Computed values

| Crystal | Method | Remark | Common logarithm of the desorption rate coefficient k_des in s⁻¹ at 200 °C | Common logarithm of the desorption rate coefficient k_des in s⁻¹ at 300 °C | Common logarithm of the desorption rate coefficient k_des in s⁻¹ at 400 °C |
|---|---|---|---|---|---|
| Mo(CO)6(ads) on Mo(110) | detailed balance with unit sticking on rev-vdW-DF2 | this method missed its lab check on binding energies | -30.9 | -22.1 | -16.0 |